Simulation summary

Task: estimate the optB88-vdW//rev-vdW-DF2 result for the reaction Mo(NH3)Cl5* → Mo(NH2)Cl5* + H* on Mo/N-terminated β-Mo2N(001) (remark: the same calculation in rev-vdW-DF2 missed its lab check; the path may rise further; only an estimate, as no saddle converged).
Answer: forward activation barrier from the adsorbed reactant 0.73 eV

Q: What does transition-state theory with Eckart tunneling on PW6B95-D3(BJ)//ωB97X-D3(BJ) give for the gas-phase formation of Ti(SiCl3)(CH3)Cl2 and HCl from Ti(CH3)Cl3 and SiHCl3 by silylation (remark: not checked against measurements)?
A: The log10(k∞/cm³ molecule⁻¹ s⁻¹) at 100 °C is -41.2, the log10(k∞/cm³ molecule⁻¹ s⁻¹) at 200 °C is -35.7, the log10(k∞/cm³ molecule⁻¹ s⁻¹) at 300 °C is -32.1 and the log10(k∞/cm³ molecule⁻¹ s⁻¹) at 400 °C is -29.5.

Task: estimate the HSE result for the Li_{Zn} defect in ordered Mg0.5Zn0.5O (space group Pmc21) (ordered alloy) (remark: a lower state may be missing; a charge may not be stable; not checked against measurements).
Answer: emission linewidth at 300 K for electron capture by the 0 charge state 0.67 eV

Task: estimate the r²SCAN result for Ga diffusion via vacancies in VN (space group P-6m2) (substituting for V, as a complex with a vacant V site) (remark: a structure wasn't relaxed in its final electronic state).
Answer: QB(Ga, TS) from Bader charge analysis 1.53 e, local magnetic moment on Ga in the transition state 0.02 μ_B, relaxation volume at the saddle point 3.3 Å^3, minimum Ga-N distance at the transition state 2.07 Å and minimum Ga-V distance at the transition state 2.64 Å

Task: estimate the r²SCAN result for W on Ga's site with added H near the interface of amorphous HfO2 on amorphous InGaZnO4 (6.1 Å into the amorphous InGaZnO4 from interface 1) (remark: one site in one model; shallow levels aren't counted; includes a wider rearrangement of the stack).
Answer: thermodynamically stable charge state for all Fermi levels in the gap of amorphous InGaZnO4 4 e

Task: estimate the harmonic transition-state theory on RPBE//rev-vdW-DF2 result for the reaction HfCp2Cl* → HfCp2* + Cl* on Hf/N-terminated HfN(100).
Answer: log10 k_fwd (s⁻¹) at 200 °C 7.3, log10 k_fwd (s⁻¹) at 300 °C 8.2, log10 k_fwd (s⁻¹) at 400 °C 8.9 and 300 °C reverse rate constant per site at unit coverages, log10(k/s⁻¹) 5.5

Q: What does RPBE give for Pd2Si (space group P-62m) (Fe2P-type, (0001)[-12-10] shear, other stress components relaxed) (remark: not checked against measurements)?
A: The γ_eng at τ_peak is 15.4 %.

Task: estimate the transition-state theory on PBEsol with r2SCAN+rVV10's prefactor result for isolated Ni_ad on Cu(110) (biaxial tension, ε = 1.5%) (remark: not checked against measurements; the adatom is metastable, as it's lower once it enters or rearranges the surface).
Answer: k_hop,2 per path, second-easiest direction (T = 25 °C) 5.2e-17 s⁻¹, k_hop,2 per path, second-easiest direction (T = 100 °C) 3.3e-11 s⁻¹, k_hop,2 per path, second-easiest direction (T = 250 °C) 0.00013 s⁻¹ and k_hop,2 per path, second-easiest direction (T = 400 °C) 0.62 s⁻¹

Q: What does LAK on r2SCAN geometries give for an O atom (neighbours Zn at 1.97 Å (which has 4 O), Zn at 1.97 Å (4 O), Zn at 1.98 Å (4 O), Zn at 2.25 Å (4 O); 2.31 Å from the defect) at an O vacancy (charge 0; the missing O was bonded to 4 Zn; nearest metals Zn at 1.7 Å, Zn at 1.8 Å, Zn at 2.0 Å, Zn at 3.1 Å and Zn at 3.3 Å) in amorphous Ga-Zn mixed oxide with a molar Ga-to-Zn ratio of 1:2 (remark: such values missed their lab check; a learned potential made the glass)?
A: The nuclear quadrupole coupling constant C_Q of ¹⁷O is 2.41 MHz and the electric field gradient asymmetry parameter is 0.38.

Task: estimate the harmonic transition-state theory on RPBE//rev-vdW-DF2 result for the reaction Me-amd* + CH3OH* → HMe-amd* + CH3O* on Co(0001) (HMe-amd: N,N'-dimethylacetamidine, Me-amd: N,N'-dimethylacetamidinate).
Answer: log10 of the forward rate constant in s⁻¹ at 200 °C, per site at unit coverages 9.1, log10 of the forward rate constant in s⁻¹ at 300 °C, per site at unit coverages 9.6, log10 of the forward rate constant in s⁻¹ at 400 °C, per site at unit coverages 9.9 and 300 °C reverse rate constant per site at unit coverages, log10(k/s⁻¹) 11.9

Q: What does LDA on r2SCAN+rVV10 geometries give for a free-standing (-111) film of 6 cation layers cut from monoclinic (P21/c) Hf0.5Zr0.5O2 (Hf and Zr in alternate planes, bare, doped with 2 Nd for Hf and 1 O vacancy per 44 Å² cell, dopants in the second cation layer) (remark: not checked against measurements; includes a move of the O vacancy to the surface)?
A: The Nd solution energy with hexagonal Nd2O3 as source and monoclinic HfO2 as sink is 0.185 eV per Nd and the vacuum-level offset of the doped film minus that of the undoped film (dopant-side face relative to the opposite face) is -0.16 eV.

Task: estimate the HSE result for the N_{O}-Ag_{Zn} associate in ZnO (charge +1, spin 1/2, about Cs symmetry, nucleus: Zn with 4 O at 1.92 to 2.10 Å, 2.83 Å from the atom with the most spin, mean of 2 alike) (remark: this charge is never the stable one; the ground state is unsure; the isotropic part lacks core polarization).
Answer: a_iso(⁶⁷Zn) 9.73 MHz and axial hyperfine parameter b(⁶⁷Zn) (where A∥ = a + 2b) 2.04 MHz

Task: estimate the r2SCAN+rVV10 result for initially unpassivated InP(110) with chlorine adsorbed to an areal density of 10.9 atoms/nm² (surface unit cell of 1.47 nm²) (remark: a rebuilt layer, which a real surface needn't reach).
Answer: mean net atomic charge (Bader) after modification, surface In with 1 added Cl neighbors 1.08 e and avg. In-P back bond length, modified surface, intact bonds, surface In with 1 added Cl 2.526 Å

Task: estimate the optB88-vdW//rev-vdW-DF2 result for the rearrangement cyclo[CH(CH3)CH2N(CH3)2SiO]* → SiN(CH2CH(CH3)(O))(CH3)2* on Ni (111) (remark: not checked against measurements).
Answer: ΔE_rxn (species adsorbed separately) 1.01 eV

Q: What does r2SCAN molecular dynamics give for the recoil ejection of O from the surface of initially bare TiN(100), then modified (added O: 22.4 per nm²) (kick along the outward normal to the O atom, which has 2 O-Ti bonds to the surface and is outermost, 0.71 nm² cell at 0 K, one trajectory after a recoil of 9.905 eV)?
A: The mag. moment on the O (atomic spheres, 5.1 fs) is 0.00 μ_B, the mag. moment on the O (atomic spheres, 11.27 fs) is 0.00 μ_B, the mag. moment on the O (atomic spheres, 18.16 fs) is 0.83 μ_B, the mag. moment on the O (atomic spheres, 28.89 fs) is 1.13 μ_B, the mag. moment on the O (atomic spheres, 42.97 fs) is 1.28 μ_B and the mag. moment on the O (atomic spheres, 59.72 fs) is 1.34 μ_B.

Task: estimate the harmonic transition-state theory on rev-vdW-DF2 result for dissociation of adsorbed Si2H6 into 2 SiH3* on Si-terminated NiSi2(111) precovered with 7.8 CO nm⁻² (1.15 nm² surface supercell) (remark: this method missed its lab check on clean surfaces' barriers; the surface itself rearranges; the layer rearranges into a lower form than its reference; the layer has a lower arrangement that the search missed; counts from the reactant's rearranged layer; the top may be too high, as its layer is in a higher form than the reactant's; the layer is metastable).
Answer: log10 k_fwd (s⁻¹) at 200 °C -2.9, log10 k_fwd (s⁻¹) at 300 °C -0.4 and log10 k_fwd (s⁻¹) at 400 °C 1.3